DFT results

formula  symmetry  functional  volume per atom [Å3/atom]
Nb-Ni-Pd compound Nb6NiPd  #139  r²SCAN  16.8
Mn-Ni-Pt compound MnNi4Pt7  #2  r²SCAN  13.8
barium neptunium nitride Ba3NpN4  #31  r²SCAN  20.6
magnesium vanadium oxide MgV4O8  #6  r2SCAN+U  10.6